Computed values

| crystal | symmetry | functional | result |
|---|---|---|---|
| monoclinic RbCO2N3(110) surface | Pm, No. 6 | r2SCAN | surface energy 0.1 J m-2 |
| orthorhombic PbK2O3 | Cmc2_1, No. 36 | r²SCANh | static relative permittivity 8 |
| monoclinic Sb2TeS2 | C2/m, No. 12 | Boltzmann equation in r²SCAN+rVV10 | off-diagonal fraction κ_OD/κ_L at 300 K (BTE, r2SCAN) 18.69 %; mean ratio of phonon line width to phonon frequency at 300 K (DFT-BTE, r2SCAN) 7.97 %; directionally averaged lattice thermal conductivity κ_L at 300 K from the r2SCAN phonon BTE 1.05 W/m·K |
| orthorhombic Y2Te5 | Cmcm, No. 63 | r²SCAN+D4 | V/N 30 Å^3/atom |